First-principles data

Boltzmann equation in PET-MAD (on a structure that the potential relaxed and DFT didn't) gives SrGeS2 in No. 11 (temperature: 300) a mean lattice thermal conductivity κL at 300 K (BTE, machine learning potential) of 3.80 W/m·K, a largest principal value of the lattice thermal conductivity tensor at 300 K (machine learning interatomic potential, phonon BTE) of 5.30 W/m·K, a LTC in the most thermally resistive direction at 300 K from the phonon Boltzmann equation with MLIP force constants of 1.60 W/m·K, a κL anisotropy (max/min) at 300 K from the phonon BTE with an ML potential of 3.23, a direction-averaged LTC in the isotopically pure limit at 300 K (MLP-based phonon BTE) of 3.80 W/m·K and an avg. phonon linewidth/frequency (300 K, BTE, ML potential) of 2.2 %.

r2SCAN gives PbTi2O5 in No. 59 a magnetic moment per atom of 0.00 μB per atom.

r2SCAN gives TiCu2P in No. 63 an intrinsic resistivity at 300 K of 30.5 μΩ-cm.

r2SCAN predicts that half-Heusler LiAlSi has a calculated density of 1.99 g cm⁻³ and a cohesive energy of 3.53 eV atom⁻¹.

phonons at Γ and the response to a field (r2SCAN) gives BeAl2O4 in Pnma (temperature: 300, bands: hse06, carriers: holes, doping: 19) an ε_static as supplied to AMSET of 8.8 and an effective energy of the polar optical phonons of 102 meV.

PBEsol predicts that PbSn(PO4)2 in R-3 has a mean atomic volume of 12.3 Å³/atom.

r2SCAN predicts that Lu3Ir in No. 62 has a vF of 2.60 10⁵ m/s.

r2SCAN predicts that CdHfF6 in No. 225 has a mean atomic volume of 18.7 Å³/atom.

r2SCAN predicts that SrIn8 in No. 139 has a calculated density of 6.77 g cm⁻³, a signed distance to the hull of all other phases (positive above) of 54 meV/atom, a cohesive energy of 2.51 eV atom⁻¹ and an electronic density of states at the Fermi level N(EF) of 0.45 per eV per atom.

HSE06 gives tetragonal double perovskite Sr2ZnWO6 a computed minimum direct band gap of 4.73 eV.

r2SCAN predicts that BaRu2Ge2 in Fddd has a calculated density of 7.46 g cm⁻³, a signed distance to the hull of all other phases (positive above) of -125 meV/atom, a cohesive energy of 5.02 eV atom⁻¹ and an electronic density of states at the Fermi level N(EF) of 0.27 per eV per atom.

PBEsol predicts that ordered Ba0.5Ca0.5Ge2 in No. 191 (wavelength: 800, thickness: 10) has a chroma of 7, a solar absorptivity of a planar surface of 41 %, a T_vis (daylight, 10 nm thick film) of 27 %, a width of the photon-energy range with indefinite permittivity of 0.00 eV and a reflectivity difference ΔR between polarisations at λ = 800 nm of 19 points.

HSE06 gives BPO4 in No. 13 a computed energy band gap of 9.29 eV.

PBEsol's bands and phonons, by Fröhlich's formula gives SrCa2I6 in No. 162 a Fröhlich polaron coupling constant (electron or hole, whichever is larger) of 4.3.

PBEsol, quasi-harmonic to first order gives B2 YZn in Pm-3m an αL (directional mean, 300 K, PBEsol) of 11.7 ×10⁻⁶ K⁻¹, a mean linear CTE (300–1000 K, PBEsol) of 11.9 ×10⁻⁶ K⁻¹, a GGA-PBEsol mean Grüneisen coefficient at 300 K of 1.22 and an αV BT (300 K, PBEsol) of 2.31 MPa/K.

r2SCAN gives ordered Rb0.5Na0.5MgF3 in No. 25 a static dielectric constant of 13.1.

PBEsol gives CoNiP in No. 129 an e-ph-limited resistivity at 300 K, minimised over current direction of 26.35 μΩ-cm, a ratio of the resistivity along the least conductive direction to that along the most conductive of 1.43, a Ziman resistivity ρe-ph at T = 77 K of 5.41 μΩ-cm, a temperature coefficient of the phonon-limited resistivity at 300 K of 0.36 % per K, a Drude transport lifetime τtr at T = 300 K of 19.5 fs and a ħω_p (PBEsol) of 2.93 eV.

HSE06 predicts that YGaSb2O8 in No. 13 has a ΔEf of -2.04 eV atom⁻¹.

PET-MAD, harmonic, on a structure that the potential relaxed and DFT didn't gives YNi4B in No. 191 a wavenumber of the lowest-lying q = 0 optical phonon computed with an ML potential (negative for an unstable mode) of 95 1/cm, a maximum phonon frequency at Γ from a machine-learned interatomic potential (no NAC) of 623 1/cm, a lowest phonon frequency at cell-doubling wavevectors from a machine-learning potential (negative if imaginary) of 50 1/cm, a most negative phonon frequency (MLIP, 0 if no imaginary modes) of 0 1/cm, a maximum phonon frequency (machine-learning potential) of 623 1/cm and a mean phonon frequency ⟨ω⟩ (MLIP) of 242 1/cm.

PBEsol gives Na2PbSnF6 in R3 a magnetic moment per atom of 0.00 μB per atom.

HSE06 gives ordered MnSe0.5S0.5 in No. 129 a computed minimum direct band gap of 2.70 eV.

r2SCAN predicts that Na2NiP in No. 194 has a ΔEf of -0.34 eV atom⁻¹.

HSE06 gives KAuS in No. 63 a computed minimum direct band gap of 3.24 eV, a calculated density of 5.11 g cm⁻³ and a signed distance to the hull of all other phases (positive above) of 12 meV/atom.

HSE06 predicts that CaCuSb in P63/mmc has a computed minimum direct band gap of 1.19 eV.

r2SCAN+rVV10 gives NaLi2NbSe4 in No. 2 a magnetic moment per atom of 0.00 μB per atom.

r2SCAN predicts that Nb2Be3B in No. 187 has a computed energy band gap of 0.00 eV.

r2SCAN, for the best-conducting or the mean polarisation predicts that ordered LiMgHg0.5Cd2.5 in No. 11 has a lowest plasmon energy ħω_p (highest-conductivity or averaged polarization) of 8.66 eV.

r2SCAN predicts that Hg2MoO4·H2O in P1 has a mean atomic volume of 17.2 Å³/atom.

r2SCAN+rVV10 gives K2TiS3 in No. 44 a calculated density of 2.47 g cm⁻³, a signed distance to the hull of all other phases (positive above) of 74 meV/atom and a cohesive energy of 4.19 eV atom⁻¹.

HSE06 predicts that NaBO2 in No. 36 has a computed energy band gap of 6.12 eV.

HSE06 gives InBF4 in Cmcm a computed energy band gap of 5.32 eV.

r2SCAN gives Sc3N2S in P63/mmc a r2SCAN square-wire resistivity ρ (w = 8 nm, T = 300 K) of 22.9 μΩ-cm and a phonon-limited mass resistivity at 300 K of 71.8 μΩ cm g/cm³.